Computed values

r2SCAN with HSE06 band edges run on ErMoO4Cl (space group C2/m), Zr on Er's site, in the growth that favours it most (remark: further charges may be stable) finished: E_form at the VBM (q = +1) = -1.62 eV, E_form at the VBM (q = 0) = 0.71 eV
r2SCAN with HSE06 band edges run on trigonal ordered In0.25Ga0.75N (space group P3m1), Mg_Ga center, 1b: 1/3, 2/3, 0.26, μ_i fixed by equilibrium with the host's decomposition phases finished: E_form at the VBM (q = 0) = 1.27 eV, E_form at the VBM (q = -1) = 1.41 eV
r2SCAN with HSE06 band edges run on triclinic ordered Ge0.3125Si0.6875 (space group P1), As_Ge center, Wyckoff 1a (0.0, 0.87, 0.37), at the chemical potential limit that most favors the defect (remark: further charges may be stable) finished: E_form at the VBM (q = +1) = -0.07 eV, E_form at the VBM (q = 0) = 0.98 eV
r2SCAN with HSE06 band edges run on orthorhombic Ba(NO3)Cl (space group Pnma), S_Cl center, at the chemical potentials of the host's decomposition phases finished: E_form at the VBM (q = +3) = 5.08 eV, E_form at the VBM (q = +2) = 5.55 eV, E_form at the VBM (q = +1) = 6.49 eV, E_form at the VBM (q = 0) = 8.89 eV, E_form at the VBM (q = -1) = 11.77 eV
r2SCAN+rVV10 with HSE06 band edges run on monoclinic C8H7KO2S (space group P21/c), V_S center, at the chemical potentials of the host's decomposition phases finished: E_form at the VBM (q = +2) = -0.08 eV, E_form at the VBM (q = +1) = 0.86 eV, E_form at the VBM (q = 0) = 2.56 eV, E_form at the VBM (q = -1) = 6.94 eV
r2SCAN+rVV10 with HSE06 band edges run on orthorhombic InAsS3 (space group Pnma), As_In center, in the growth environment that most promotes this defect (remark: further charges may be stable) finished: E_form at the VBM (q = +2) = -0.84 eV, E_form at the VBM (q = +1) = -0.58 eV, E_form at the VBM (q = 0) = -0.02 eV
r2SCAN+rVV10 with HSE06 band edges run on monoclinic BiScS3 (space group P21/m), S_Bi center, in the growth environment that most promotes this defect finished: E_form at the VBM (q = +1) = 0.44 eV, E_form at the VBM (q = 0) = 1.09 eV, E_form at the VBM (q = -1) = 1.77 eV
r2SCAN with HSE06 band edges run on kesterite Cu2ZnSnSe4, N_Se center, in the growth environment that most promotes this defect finished: E_form at the VBM (q = 0) = 3.13 eV, E_form at the VBM (q = -1) = 3.15 eV